Simulation summary

an m-ZrO2 (010) slab in vacuum (P21/c, 6 cation layers) (NH3 adsorbed on both faces, 2 per 27 Å² on each) was studied in one-shot HSE06 on r2SCAN+rVV10 orbitals and geometries (remark: this method missed its lab check; sensitive to the arrangement of H; the k-mesh can miss a band edge), where its IP (bulk VBM, average of both sides) equals 5.55 eV. an m-HfO2 (111) slab in vacuum (P21/c, 3 cation layers) (nothing adsorbed on either face) was studied in r2SCAN+rVV10 (remark: the same calculation in HSE06 missed its lab check; the k-mesh can miss a band edge), where its IP (bulk VBM, average of both sides) equals 7.37 eV.